DFT results

Crystal  Space group  System  Functional  Remark  Result
CsRu2As2  I4/mmm  (101) surface, 3.9 Å film  HSE06  -  theoretical VBM–CBM gap 0.0 eV
monoclinic Fe₂P₂O₇  No. 12  (010) surface plane, 12.0 Å film  optB88-vdW  -  largest on-site spin moment 3.658 Bohr magnetons
YRhZn2Cd2  Imm2  -  SOGGA  -  mean atomic volume 17 A^3/atom
tetragonal Sr₄Sb₂N  No. 139  (100) surface plane, 5.0 Å film  PET-OMat-S (machine-learned potential)  -  surface energy 0.5 J m-2
Pb3S2Te  C2/c  In substituting for Pb (site 1 of 2), 1 in 18  BEEF-vdW  doubtful  substitution energy 0.4 eV
trigonal WVS₃Te  No. 156  S_Te× defect (next to 3 W), 36-atom cell  rVV10  -  average DOS within approximately ±0.4 eV of the Fermi level 0.317 states/eV per atom; spin polarisation of the electronic states near the Fermi level -32.36 %; total magnetization of the cell 5.027 Bohr magnetons; largest on-site spin moment 0.777 Bohr magnetons
tetragonal CaPtAuAl₂  No. 129  Nᵢ× defect, 30-atom cell, from the pure elements  PBEsol  -  E_f 0.0 eV
YHfPt4Ga2  P-6m2  -  PET-OMat-S (machine-learned potential)  -  mean atomic volume 18 A^3/atom